Calculated properties

Within r2SCAN+rVV10, bulk orthorhombic Pca2_1 ZrO2 (equilibrium lattice at zero stress) (remark: not checked against measurements) is found to have a spontaneous polarization normal to (111) (counted from cubic fluorite) of 31.7 μC/cm².